Simulation summary

La5Pb3As (P63/mcm, hexagonal)
functional: HSE06
calculated band gap with spin-orbit coupling: 0.00 eV

ScCoNiP2 (I-4m2, tetragonal)
functional: r2SCAN
states at the Fermi level per eV per atom of its element (Sc 3d): 0.33
states at the Fermi level per eV per atom of its element (Co 3d): 0.94
states at the Fermi level per eV per atom of its element (Ni 3d): 0.52
states at the Fermi level per eV per atom of its element (P 3p): 0.11

KHg2RuCl8 (P-1)
functional: r²SCAN+rVV10
mean Bader charge (K): 0.88 e
mean Bader charge (Hg): 0.91 e
mean Bader charge (Ru): 1.25 e
mean Bader charge (Cl): -0.49 e

C4H12N2NiO6S2 (P21/c)
functional: r²SCAN+rVV10
gap slope with pressure: 2.0 meV/GPa
calculated gap slope with log volume: -0.04 eV
calculated least direct gap slope with log volume: -0.77 eV
log moment slope with log volume: -0.01
hydrostatic bulk modulus: 22.1 GPa

TmFe2Si2 (I4/mmm, tetragonal)
functional: r2SCAN
unscreened plasma energy of free electrons: 4.06 eV
least unscreened plasma energy over polarisations: 3.55 eV
lowest plasmon: 17.30 eV
sunlight absorbed by an opaque piece: 47 %
daylight through a 10 nm film: 31 %
width of hyperbolic range: 0.00 eV

Y4Nb2Al3C3 (C2/c, monoclinic)
functional: r2SCAN
states at the Fermi level per eV per atom of its element (Y 4d): 0.44
states at the Fermi level per eV per atom of its element (Nb 4d): 0.57
states at the Fermi level per eV per atom of its element (Al 3p): 0.26
states at the Fermi level per eV per atom of its element (C 2p): 0.11

MnPd2F8 (C2/c)
functional: r²SCAN+U
nearest neighbours (Mn–F): 1.81 Å
nearest neighbours (Pd–F): 1.94 Å

Pd2PtP (Pnma, orthorhombic)
functional: r2SCAN
field gradient Vzz (P): 1.69 ×10²¹ V/m²
field gradient's asymmetry (P): 0.87

P2Te4O13 (P21/c, monoclinic)
functional: r²SCAN+rVV10
mean electron mass: 5.80 m_e

C13H10Br2FNO (P-1, triclinic)
functional: r²SCAN+rVV10
nearest neighbours (H–N): 1.05 Å
nearest neighbours (C–H): 1.08 Å
nearest neighbours (C–O): 1.22 Å
nearest neighbours (C–N): 1.34 Å
nearest neighbours (C–F): 1.35 Å
nearest neighbours (C–C): 1.38 Å

Bi2InO4Cl (P4/mmm)
functional: r2SCAN
electrons per atom (filled shells, In 5p): 0.7
band centre from the valence band top (filled shells, In 5p): -3.50 eV
electrons per atom (filled shells, O 2p): 4.9
band centre from the valence band top (filled shells, O 2p): -2.62 eV
electrons per atom (filled shells, Cl 3p): 5.6
band centre from the valence band top (filled shells, Cl 3p): -2.17 eV

La2Pt6Al (P-3m1, trigonal)
functional: r2SCAN
volume: 19.0 Å³/atom

WMoRh2 (I4/mmm, tetragonal)
functional: r2SCAN
elastic constant (C11): 428 GPa
elastic constant (C12): 281 GPa
elastic constant (C13): 202 GPa
elastic constant (C33): 509 GPa
elastic constant (C44): 197 GPa
elastic constant (C66): 257 GPa

V6CP2 (C2/m)
functional: r2SCAN
bulk modulus: 224 GPa

uraninite (UO2)
functional: HSE06
sizes of the largest moments within atomic spheres (U): 1.72 μB
experimental value: ordered moment 1.78 μB (fluorite, single crystal, for U, 5 K, neutron diffraction)

La5Ir2Cu (I4/mcm, tetragonal)
functional: r2SCAN
energy of formation: -0.50 eV/atom